Simulation summary

Calculations on Sn6Ge2Te3Se5 in I4/mmm, no. 139 with optB88-vdW (remark: doubtful: it includes the strain energy of another functional's geometry) yield an E_mix (ref. Sn3GeTe4 and Sn3GeSe4, both P4/mmm) of 12.49 meV/atom.